| formula | theory | remark | result |
|---|---|---|---|
| gas-phase addition of HCl to CrO$_2$Cl$_2$ to form CrO(OH)Cl$_3$ | CCSD(T)//ωB97X-D3(BJ) | not checked against measurements; a large T1 diagnostic | enthalpy change of the reaction at 298 K 103.8 kJ mol⁻¹ |
| gas-phase reaction Al(C2H5)2Cl → AlH(C2H5)Cl + C2H4 | r2SCAN+rVV10//PBE0-D3(BJ) | the same calculation in ωB97M-V missed its lab check | reaction enthalpy Δ$_r$H at T = 298 K 132.8 kJ mol⁻¹ |